ordered Sc0.25Al0.75N (I-42m, no. 121) by an independent-particle absorption spectrum (r2SCAN, shifted to HSE06's gap) => calculated height of the onset of absorption above the band gap 0.69 eV, birefringence at 589 nm 0.001, refractive index at 589 nm 2.22